* orthorhombic Al3Ni5 (#55): r2SCAN+rVV10 electronic density of states near the Fermi level (within about 0.4 eV) 0.435 states/eV per atom
* tetragonal Cu3AuCa2Ge4 (#115), platinum at the gold position (PtAu), substituted fraction x = 1/4: r2SCAN meta-GGA electronic density of states near the Fermi level (within about 0.4 eV) 0.362 states/eV per atom
* α-SnO (P4/nmm), Tl substituting for Sn, 25% Tl: rVV10 electronic density of states near the Fermi level (within about 0.4 eV) 0.207 states/eV per atom
* Nb3Ir (Pm-3n): rev-vdW-DF2 electronic density of states near the Fermi level (within about 0.4 eV) 0.770 states/eV per atom
* HfZr5GaSb2 (Amm2): HSE06 hybrid DFT electronic density of states near the Fermi level (within about 0.4 eV) 0.307 states/eV per atom
* Ta3W4N7 (P-6m2), C substituting for N (site 4 of 4), 4.76% C: DFT (PBEsol) electronic density of states near the Fermi level (within about 0.4 eV) 0.385 states/eV per atom
* Ca20InHg11 (Cmm2): MS0 electronic density of states near the Fermi level (within about 0.4 eV) 0.809 states/eV per atom
* tetragonal Ti5Se4 (#87), tantalum at the titanium position (TaTi) (12-fold site), substituted fraction x = 1/15: HSE06 hybrid DFT electronic density of states near the Fermi level (within about 0.4 eV) 0.488 states/eV per atom
* tetragonal AgAuMg2Ba (#107), yttrium at the barium position (YBa), substituted fraction x = 1/5: SG4 electronic density of states near the Fermi level (within about 0.4 eV) 0.543 states/eV per atom
* triclinic In6ZrY9 (#1), pair in the middle configuration: r2SCAN+SOC electronic density of states near the Fermi level (within about 0.4 eV) 0.845 states/eV per atom
* W2TiSi2C5 (P3m1): optB88-vdW electronic density of states near the Fermi level (within about 0.4 eV) 0.441 states/eV per atom
* 4Hc-TaSe2, germanium at the selenium position (GeSe) (site 2 of 4), doped with 4.17% germanium: mBEEF electronic density of states near the Fermi level (within about 0.4 eV) 0.641 states/eV per atom
* orthorhombic WNbTa2Se8 (#25), bismuth at the selenium position (BiSe) (next to 1 Ta and 2 W), substituted fraction x = 1/16: HSEsol electronic density of states near the Fermi level (within about 0.4 eV) 0.429 states/eV per atom
* Y2Zn4GaAl3 (P-4m2), neutral Y interstitial, 30-atom cell: MVS electronic density of states near the Fermi level (within about 0.4 eV) 0.270 states/eV per atom
* trigonal MoNbSe3Te (#164), arsenic at the selenium position (AsSe) (site 3 of 3), substituted fraction x = 1/18: optB88-vdW electronic density of states near the Fermi level (within about 0.4 eV) 0.565 states/eV per atom
* monoclinic Ti2Si3Nb2C7 (#8): r2SCAN+SOC electronic density of states near the Fermi level (within about 0.4 eV) 0.274 states/eV per atom
* LaY4 (R-3m), neutral La vacancy, 35-atom cell: HSE12s electronic density of states near the Fermi level (within about 0.4 eV) 1.443 states/eV per atom
* trigonal Zr2S (#164), chlorine at the sulfur position (ClS), substituted fraction x = 1/9: GFN1-xTB (tight binding) electronic density of states near the Fermi level (within about 0.4 eV) 4.188 states/eV per atom
* tetragonal ordered YTe0.5Se0.5 (#99), iodine at the tellurium position (ITe), substituted fraction x = 1/8: DFT (PBEsol) electronic density of states near the Fermi level (within about 0.4 eV) 0.504 states/eV per atom
* trigonal TaHfTiSe6 (#156), neutral hydrogen interstitial (H_i), 36-atom host supercell: rVV10 electronic density of states near the Fermi level (within about 0.4 eV) 0.434 states/eV per atom
* cubic W4SrO12 (#229): HSE12s electronic density of states near the Fermi level (within about 0.4 eV) 0.126 states/eV per atom
* orthorhombic Au2CoLa5 (#55): r2SCAN+rVV10 electronic density of states near the Fermi level (within about 0.4 eV) 0.970 states/eV per atom
* tetragonal Al5Co2Ti (#139): vdW-DF2 electronic density of states near the Fermi level (within about 0.4 eV) 0.490 states/eV per atom
* hexagonal Bi2GaZr6 (#189): DFT-LDA electronic density of states near the Fermi level (within about 0.4 eV) 0.520 states/eV per atom